compound & space group & system & functional & remark & result \\
\hline
zinc-blende GeSi & F-43m & palladium substitutional on silicon & DD-RSH-CAM & unreliable, as a larger cell changes the relaxation energy greatly & relaxation energy E_rel (hole capture, initial charge -1) 0.15 eV \\
β-Ga2O3 & C2/m & N on O's site next to interstitial H, on the O site with 3 Ga neighbours at a mean 1.87 Å, net spin 0 μB at charge +2 and 1 μB at charge +1, in a metastable form at charge +1 & r²SCAN & one charge is never the lowest (negative U); the pair isn't bound at some charges; from an extrapolated curve; such values missed their lab check & ΔE_rel at q = +2, initial geometry q = +1 1.58 eV; HR factor, q = +2, starting at the q = +1 geometry 22; ΔE_rel at q = +1, initial geometry q = +2 3.61 eV; HR factor, q = +1, starting at the q = +2 geometry 100 \\
zinc-blende ZnS & - & silver substitutional on zinc, M_tot = 2 μ_B at q = +1, M_tot = 1 μ_B at q = 0 & DD-r2SCAN & from an extrapolated curve; such values missed their lab check & ΔE_rel at q = +1, initial geometry q = 0 0.17 eV; HR factor, q = +1, starting at the q = 0 geometry 8.1 \\
Si-I & - & complex formed by an interstitial carbon atom and a substitutional aluminum dopant, spin-polarized, total moment 0 μB at charge state +1 and 1 μB at charge state 0, not the lowest-energy structure but a metastable one at charge state 0 & DD-r2SCAN & it has rearranged away from the named sites; the same atoms are lower as another defect; such values missed their lab check & ΔE_rel at q = +1, initial geometry q = 0 0.05 eV; HR factor, q = +1, starting at the q = 0 geometry 1.8; effective harmonic phonon energy of the q = +1 potential energy curve in the +1/0 configuration coordinate diagram 25 meV; ΔE_rel at q = 0, initial geometry q = +1 0.05 eV; HR factor, q = 0, starting at the q = +1 geometry 1.9; effective harmonic phonon energy of the q = 0 potential energy curve in the +1/0 configuration coordinate diagram 27 meV \\
C & Fd-3m & Au on C's site, net spin 1 μB at charge +2 and 2 μB at charge +1 & HSE06 & the spin is unsure; such values missed their lab check & ΔE_rel at q = +2, initial geometry q = +1 0.20 eV; HR factor, q = +2, starting at the q = +1 geometry 6.9; effective harmonic phonon energy of the q = +2 potential energy curve in the +2/+1 configuration coordinate diagram 29 meV; ΔE_rel at q = +1, initial geometry q = +2 0.18 eV; HR factor, q = +1, starting at the q = +2 geometry 6.3; effective harmonic phonon energy of the q = +1 potential energy curve in the +2/+1 configuration coordinate diagram 29 meV \\
quartz (SiO2) & P3_221 & complex formed by a germanium substitutional on silicon and a boron substitutional on silicon, M_tot = 1 μ_B at q = 0, M_tot = 0 μ_B at q = -1 & HSE06 & such values missed their lab check & ΔE_rel at q = 0, initial geometry q = -1 1.01 eV; HR factor, q = 0, starting at the q = -1 geometry 29; effective harmonic phonon energy of the q = 0 potential energy curve in the 0/-1 configuration coordinate diagram 26 meV; ΔE_rel at q = -1, initial geometry q = 0 2.38 eV; HR factor, q = -1, starting at the q = 0 geometry 36; effective harmonic phonon energy of the q = -1 potential energy curve in the 0/-1 configuration coordinate diagram 61 meV \\
alpha-GaN & - & complex formed by a fluorine substitutional on nitrogen and an arsenic substitutional on nitrogen, spin-polarized, total moment 0 μB at charge state +2 and 1 μB at charge state +1, not the lowest-energy structure but a metastable one at charge state +2 & DD-r2SCAN & one charge is never the lowest (negative U); such values missed their lab check & ΔE_rel at q = +2, initial geometry q = +1 1.47 eV \\
diamond-cubic Ge & Fd-3m & substitutional iridium dopant & r2SCAN with HSE06 band edges & an unsure finite-size correction; unreliable, as a larger cell changes the relaxation energy greatly; this method missed its lab check on levels & relaxation energy E_rel (hole capture, initial charge -1) 0.21 eV \\
alpha-Al2O3 & R-3c & Tc on Al's site, net spin 2 μB at charge 0 and 1 μB at charge -1 & HISS & such values missed their lab check & ΔE_rel at q = 0, initial geometry q = -1 1.14 eV; HR factor, q = 0, starting at the q = -1 geometry 13; effective harmonic phonon energy of the q = 0 potential energy curve in the 0/-1 configuration coordinate diagram 79 meV; ΔE_rel at q = -1, initial geometry q = 0 1.13 eV; HR factor, q = -1, starting at the q = 0 geometry 13; effective harmonic phonon energy of the q = -1 potential energy curve in the 0/-1 configuration coordinate diagram 77 meV \\
wurtzite AlN & P63mc & Si on Al's site next to a vacancy of N, net spin 1 μB at charge +3 and 0 μB at charge +2, in a metastable form at charge +3 & HISS & one charge is never the lowest (negative U); the pair isn't bound at some charges; such values missed their lab check & ΔE_rel at q = +3, initial geometry q = +2 1.22 eV; HR factor, q = +3, starting at the q = +2 geometry 31; effective harmonic phonon energy of the q = +3 potential energy curve in the +3/+2 configuration coordinate diagram 35 meV; ΔE_rel at q = +2, initial geometry q = +3 1.27 eV; HR factor, q = +2, starting at the q = +3 geometry 30; effective harmonic phonon energy of the q = +2 potential energy curve in the +3/+2 configuration coordinate diagram 39 meV \\
m-HfO2 & - & complex formed by a missing oxygen atom and a titanium substitutional on hafnium, oxygen site having 3 hafnium neighbours, mean distance 2.08 Å, excess of spin-up over spin-down worth 0 μB at charge +2 and 1 μB at charge +1 & HSE06 & such values missed their lab check & ΔE_rel at q = +2, initial geometry q = +1 1.04 eV; HR factor, q = +2, starting at the q = +1 geometry 20; effective harmonic phonon energy of the q = +2 potential energy curve in the +2/+1 configuration coordinate diagram 47 meV; ΔE_rel at q = +1, initial geometry q = +2 1.04 eV; HR factor, q = +1, starting at the q = +2 geometry 20; effective harmonic phonon energy of the q = +1 potential energy curve in the +2/+1 configuration coordinate diagram 45 meV \\
cubic Y2O3 & Ia-3 & nickel substitutional on yttrium, yttrium site having 6 oxygen neighbours, mean distance 2.28 Å, excess of spin-up over spin-down worth 0 μB at charge +1 and 1 μB at charge 0 & HISS & a lower electronic state was found; such values missed their lab check & ΔE_rel at q = +1, initial geometry q = 0 1.61 eV; HR factor, q = +1, starting at the q = 0 geometry 35; effective harmonic phonon energy of the q = +1 potential energy curve in the +1/0 configuration coordinate diagram 43 meV; ΔE_rel at q = 0, initial geometry q = +1 1.55 eV; HR factor, q = 0, starting at the q = +1 geometry 45; effective harmonic phonon energy of the q = 0 potential energy curve in the +1/0 configuration coordinate diagram 31 meV \\
rhombohedral perovskite LaAlO3 & - & magnesium substitutional on aluminum, M_tot = 3 μ_B at q = +2, M_tot = 2 μ_B at q = +1 & HISS & from an extrapolated curve; such values missed their lab check & ΔE_rel at q = +2, initial geometry q = +1 1.11 eV; HR factor, q = +2, starting at the q = +1 geometry 30 \\
rutile SnO2 & - & phosphorus substitutional on oxygen, spin-polarized, total moment 0 μB at charge state +7 and 1 μB at charge state +6, not the lowest-energy structure but a metastable one at charge state +6 & HSE06 & it has rearranged away from the named sites; one charge is never the lowest (negative U); an unsure charge correction; such values missed their lab check & ΔE_rel at q = +7, initial geometry q = +6 0.87 eV; HR factor, q = +7, starting at the q = +6 geometry 31; effective harmonic phonon energy of the q = +7 potential energy curve in the +7/+6 configuration coordinate diagram 22 meV; effective harmonic phonon energy of the q = +6 potential energy curve in the +7/+6 configuration coordinate diagram 17 meV \\
monoclinic ZrO2 & P2_1/c & technetium substitutional on zirconium, M_tot = 1 μ_B at q = -4, M_tot = 0 μ_B at q = -5 & DD-r2SCAN & one charge is never the lowest (negative U); such values missed their lab check & ΔE_rel at q = -4, initial geometry q = -5 0.85 eV; HR factor, q = -4, starting at the q = -5 geometry 20; effective harmonic phonon energy of the q = -4 potential energy curve in the -4/-5 configuration coordinate diagram 35 meV; ΔE_rel at q = -5, initial geometry q = -4 0.79 eV; HR factor, q = -5, starting at the q = -4 geometry 18; effective harmonic phonon energy of the q = -5 potential energy curve in the -4/-5 configuration coordinate diagram 34 meV \\
B4 ZnO & - & complex formed by a missing oxygen atom and a copper substitutional on zinc, M_tot = 1 μ_B at q = +2, M_tot = 0 μ_B at q = +1 & DD-r2SCAN & such values missed their lab check & ΔE_rel at q = +2, initial geometry q = +1 0.91 eV; HR factor, q = +2, starting at the q = +1 geometry 25; effective harmonic phonon energy of the q = +2 potential energy curve in the +2/+1 configuration coordinate diagram 32 meV; ΔE_rel at q = +1, initial geometry q = +2 0.84 eV; HR factor, q = +1, starting at the q = +2 geometry 24; effective harmonic phonon energy of the q = +1 potential energy curve in the +2/+1 configuration coordinate diagram 30 meV \\
anatase TiO2 & I4_1/amd & copper substitutional on titanium, M_tot = 5 μ_B at q = +2, M_tot = 4 μ_B at q = +1 & HSE06 & the same atoms are lower as another defect; from an extrapolated curve; such values missed their lab check & ΔE_rel at q = +2, initial geometry q = +1 1.04 eV; HR factor, q = +2, starting at the q = +1 geometry 26 \\
4H-SiC & P6_3mc & complex formed by an interstitial hydrogen atom and a chlorine substitutional on carbon, quasi-cubic (k) C site, total magnetic moment 1 μB for q = +1 and 0 μB for q = 0, metastable configuration for q = 0 & r²SCAN & depends on the cell's size; such values missed their lab check & ΔE_rel at q = +1, initial geometry q = 0 0.43 eV; HR factor, q = +1, starting at the q = 0 geometry 7.7; effective harmonic phonon energy of the q = +1 potential energy curve in the +1/0 configuration coordinate diagram 50 meV; ΔE_rel at q = 0, initial geometry q = +1 0.28 eV; HR factor, q = 0, starting at the q = +1 geometry 4.8; effective harmonic phonon energy of the q = 0 potential energy curve in the +1/0 configuration coordinate diagram 47 meV \\
bixbyite In2O3 & Ia-3 & Zn on In's site next to a vacancy of In, on the In site with 6 O neighbours at a mean 2.18 Å and the In site with 6 O neighbours at a mean 2.19 Å, net spin 3 μB at charge +1 and 2 μB at charge 0 & r²SCAN & the same atoms are lower as another defect; the spin is unsure; such values missed their lab check & ΔE_rel at q = +1, initial geometry q = 0 0.37 eV; HR factor, q = +1, starting at the q = 0 geometry 9.3; effective harmonic phonon energy of the q = +1 potential energy curve in the +1/0 configuration coordinate diagram 25 meV; ΔE_rel at q = 0, initial geometry q = +1 0.43 eV; HR factor, q = 0, starting at the q = +1 geometry 11; effective harmonic phonon energy of the q = 0 potential energy curve in the +1/0 configuration coordinate diagram 27 meV \\
CuAu-I ordered InGaAs2 & P-4m2 & Cr on Ga's site, net spin 3 μB at charge 0 and 4 μB at charge -1 & DD-r2SCAN & such values missed their lab check & ΔE_rel at q = 0, initial geometry q = -1 0.15 eV; HR factor, q = 0, starting at the q = -1 geometry 12; effective harmonic phonon energy of the q = 0 potential energy curve in the 0/-1 configuration coordinate diagram 11 meV; ΔE_rel at q = -1, initial geometry q = 0 0.14 eV; HR factor, q = -1, starting at the q = 0 geometry 11; effective harmonic phonon energy of the q = -1 potential energy curve in the 0/-1 configuration coordinate diagram 11 meV \\
HfZrO4 & Pc & oxygen interstitial, M_tot = 0 μ_B at q = 0, M_tot = 1 μ_B at q = -1 & HISS & a lower electronic state was found; one charge is never the lowest (negative U); such values missed their lab check & ΔE_rel at q = 0, initial geometry q = -1 3.43 eV; HR factor, q = 0, starting at the q = -1 geometry 54; effective harmonic phonon energy of the q = 0 potential energy curve in the 0/-1 configuration coordinate diagram 63 meV; effective harmonic phonon energy of the q = -1 potential energy curve in the 0/-1 configuration coordinate diagram 44 meV \\
wurtzite BeO & P6_3mc & boron substitutional on beryllium, M_tot = 1 μ_B at q = 0, M_tot = 0 μ_B at q = -1 & HISS & one charge is never the lowest (negative U); such values missed their lab check & ΔE_rel at q = 0, initial geometry q = -1 2.70 eV; HR factor, q = 0, starting at the q = -1 geometry 30; effective harmonic phonon energy of the q = 0 potential energy curve in the 0/-1 configuration coordinate diagram 87 meV; ΔE_rel at q = -1, initial geometry q = 0 2.65 eV; HR factor, q = -1, starting at the q = 0 geometry 25; effective harmonic phonon energy of the q = -1 potential energy curve in the 0/-1 configuration coordinate diagram 101 meV \\
rutile GeO2 & P42/mnm & Ta on Ge's site, net spin 0 μB at charge +1 and 1 μB at charge 0 & HSE06 & such values missed their lab check & ΔE_rel at q = +1, initial geometry q = 0 0.78 eV; HR factor, q = +1, starting at the q = 0 geometry 11; effective harmonic phonon energy of the q = +1 potential energy curve in the +1/0 configuration coordinate diagram 61 meV; ΔE_rel at q = 0, initial geometry q = +1 0.76 eV; HR factor, q = 0, starting at the q = +1 geometry 11; effective harmonic phonon energy of the q = 0 potential energy curve in the +1/0 configuration coordinate diagram 59 meV \\
hafnon (HfSiO4) & - & antisite silicon on the hafnium sublattice, M_tot = 1 μ_B at q = +1, M_tot = 0 μ_B at q = 0 & HISS & the same atoms are lower as another defect; such values missed their lab check & ΔE_rel at q = +1, initial geometry q = 0 1.21 eV; HR factor, q = +1, starting at the q = 0 geometry 31; effective harmonic phonon energy of the q = +1 potential energy curve in the +1/0 configuration coordinate diagram 33 meV; ΔE_rel at q = 0, initial geometry q = +1 1.53 eV; HR factor, q = 0, starting at the q = +1 geometry 35; effective harmonic phonon energy of the q = 0 potential energy curve in the +1/0 configuration coordinate diagram 38 meV \\
MgO & Fm-3m & manganese substitutional on magnesium, M_tot = 3 μ_B at q = +2, M_tot = 4 μ_B at q = +1 & r²SCAN & such values missed their lab check & ΔE_rel at q = +2, initial geometry q = +1 1.40 eV; HR factor, q = +2, starting at the q = +1 geometry 20; effective harmonic phonon energy of the q = +2 potential energy curve in the +2/+1 configuration coordinate diagram 63 meV; ΔE_rel at q = +1, initial geometry q = +2 1.57 eV; HR factor, q = +1, starting at the q = +2 geometry 23; effective harmonic phonon energy of the q = +1 potential energy curve in the +2/+1 configuration coordinate diagram 62 meV \\
beta-Si3N4 & P63/m & Mg on Si's site next to interstitial H, net spin 1 μB at charge 0 and 0 μB at charge -1, in a metastable form at charge 0 & DD-r2SCAN & from an extrapolated curve; such values missed their lab check & ΔE_rel at q = 0, initial geometry q = -1 0.74 eV; HR factor, q = 0, starting at the q = -1 geometry 9.9 \\
cubic GaP & - & platinum substitutional on gallium, M_tot = 0 μ_B at q = -1, M_tot = 1 μ_B at q = -2 & HSE06 & the spin is unsure; a lower electronic state was found; such values missed their lab check & ΔE_rel at q = -1, initial geometry q = -2 0.31 eV; HR factor, q = -1, starting at the q = -2 geometry 22; effective harmonic phonon energy of the q = -1 potential energy curve in the -1/-2 configuration coordinate diagram 13 meV; ΔE_rel at q = -2, initial geometry q = -1 0.21 eV; HR factor, q = -2, starting at the q = -1 geometry 18; effective harmonic phonon energy of the q = -2 potential energy curve in the -1/-2 configuration coordinate diagram 10 meV \\
CaF2 & Fm-3m & vacancy of Ca, net spin 1 μB at charge -1 and 0 μB at charge -2 & HSE06 & such values missed their lab check & ΔE_rel at q = -1, initial geometry q = -2 1.43 eV; ΔE_rel at q = -2, initial geometry q = -1 3.64 eV \\